We ran HLE16 on NaLiMnBr2Cl2 (space group Pm) (remark: doubtful) and found that its mean electron effective mass is 4.51 m_e.
We ran HSE06 on PbCuF<sub>4</sub> (space group C2/m) and found that its mean electron effective mass is 1.71 m_e.
When a nanosheet of SrH<sub>2</sub>S<sub>2</sub> (space group P-3m1) (1-layer-thick film) is calculated with BEEF-vdW, the mean electron effective mass is 0.57 m_e.
When Be<sub>3</sub>HgMg<sub>2</sub>Te<sub>6</sub> (space group Cm) is calculated with r²SCAN (remark: doubtful), the mean electron effective mass is 0.45 m_e.
We ran LDA on PbBrI (space group P-62m) and found that its mean electron effective mass is 0.25 m_e.
When BeHg<sub>2</sub>PbS<sub>4</sub> (space group P-42m) is calculated with SCAN, the mean electron effective mass is 0.26 m_e.
We ran MS2 on AsSeCl (space group P2<sub>1</sub>/m) and found that its mean electron effective mass is 0.54 m_e.
We ran r²SCAN+D3(BJ) on Li<sub>6</sub>SnSi<sub>2</sub>F<sub>18</sub> (space group P3) and found that its mean electron effective mass is 1.57 m_e.
We ran GGA-PBEsol on ordered Ga<sub>0.2</sub>Al<sub>0.8</sub>As (space group I-4m2) (remark: doubtful) and found that its mean electron effective mass is 0.32 m_e.
When Cs2ScInO4 (space group P2/m) is calculated with r²SCAN, the mean electron effective mass is 0.48 m_e.
When a sheet of 2H-MoSSe (space group P63mc) (1 layer) is calculated with r²SCAN+D3(BJ), the mean electron effective mass is 0.48 m_e.
When CsAcTe<sub>2</sub> (space group R-3m) is calculated with HSE06, the mean electron effective mass is 0.48 m_e.